Simulation summary

Q: What does DFT (r2SCAN) give for La3 Ni2 Sn4 in C2/m?
A: The per-atom electron population of the occupied Sn(5s) states is 1.4, the E<sub>F</sub>-referenced center of mass of the occupied Sn 5s partial DOS is -7.38 eV, the per-atom electron population of the occupied Sn(5p) states is 2.8 and the E<sub>F</sub>-referenced center of mass of the occupied Sn 5p partial DOS is -2.30 eV.

Task: estimate the DFT (r2SCAN) result for Ag5Au4Sn in C2/m.
Answer: per-atom electron population of the occupied Ag(4d) states 9.9, E<sub>F</sub>-referenced center of mass of the occupied Ag 4d partial DOS -4.75 eV, per-atom electron population of the occupied Au(5d) states 9.8, E<sub>F</sub>-referenced center of mass of the occupied Au 5d partial DOS -4.39 eV, per-atom electron population of the occupied Sn(5s) states 1.6 and E<sub>F</sub>-referenced center of mass of the occupied Sn 5s partial DOS -7.31 eV

Task: estimate the DFT (r2SCAN) result for As2 Mn1 Ni1 Zr4 in Pm.
Answer: per-atom electron population of the occupied Zr(4d) states 3.2, E<sub>F</sub>-referenced center of mass of the occupied Zr 4d partial DOS -1.94 eV, per-atom electron population of the occupied Mn(3d) states 5.7, E<sub>F</sub>-referenced center of mass of the occupied Mn 3d partial DOS -2.53 eV, per-atom electron population of the occupied Ni(3d) states 8.8 and E<sub>F</sub>-referenced center of mass of the occupied Ni 3d partial DOS -2.20 eV

Q: What does DFT (r2SCAN) give for Al1 Ga3 In4 Sr2 in P-4m2?
A: The per-atom electron population of the occupied Ga(4p) states is 2.4, the E<sub>F</sub>-referenced center of mass of the occupied Ga 4p partial DOS is -3.13 eV, the per-atom electron population of the occupied Al(3p) states is 2.1 and the E<sub>F</sub>-referenced center of mass of the occupied Al 3p partial DOS is -3.31 eV.